PBEsol run on MnPt3O8, freestanding sheet finished: maximum spin magnetic moment on a single atom = 2.613 μ_B
BEEF-vdW run on Sn2ZrF8 (C2/m, no. 12), Bi at the Sn position, 1 in 6 (remark: doubtful: differences from other cells or methods may come from unequal k-meshes, smearings or other settings) finished: maximum spin magnetic moment on a single atom = 0.477 μ_B